First-principles data

## Sn$_2$SiGe$_2$ in Imm2, orthorhombic
DFT-HSE06 results
formation energy per atom: 0.10 eV atom⁻¹

## A15 W$_3$Si
DFT-r2SCAN results
formation energy per atom: -0.06 eV atom⁻¹

## Zn$_4$Al in Cmmm, orthorhombic
DFT-PBEsol results
formation energy per atom: 0.12 eV atom⁻¹

## Sn$_2$ZnN in P6$_3$/mmc, hexagonal, at the lattice parameters of Ti$_2$ZnN
DFT-r2SCAN results
nearest-neighbor distance averaged over all atoms: 2.325 angstrom
avg. NN distance at the Sn site (3 neighbors): 2.240 angstrom

## PdFeOTe in P4/nmm, tetragonal
DFT-r2SCAN results
remark: doubtful: it relaxed to a cell whose proportions differ from the given one's by over 8%
average volume per atom: 17.1 Å^3/atom

## Li$_5$H$_4$F in R$\bar{3}$m, rhombohedral
DFT-r2SCAN results
lowest ω$_{opt}$(Γ) (< 0 if imaginary): 140.5 1/cm

## Cu$_3$TaS$_3$Te in R3m, rhombohedral, sheared by +1.12% between the [0001] and [1$\bar{1}$00] axes
DFT-HSE06 results
calculated lowest direct band-gap energy E$_{dir}$: 3.103 eV
elastic strain energy: 0.259 meV/atom
shear stress σ$_s$: 0.323 GPa

## Mo$_3$Se$_2$Te$_4$ in P3m1, trigonal
DFT-HSE06 results
calculated electronic band gap: 0.67 eV